{"compound": "CuCd4As3", "space_group": "P-6m2, hexagonal", "method": "DFT-PBEsol", "atomic volume [Å³/atom]": 21.2}